First-principles data

compound, symmetry, case, theory, remark, substitutional energy [eV]
Zr10FeSb5, C2, "Hf replacing Zr (Hf_Zr) (6-fold site), substituted fraction x = 1/20", optPBE-vdW, doubtful: it includes the strain energy of another functional's geometry, 0.29
Sc3Pd2, R-3, "Hf replacing Sc (Hf_Sc) (10-fold site), substituted fraction x = 1/18", r²SCAN, -, 0.57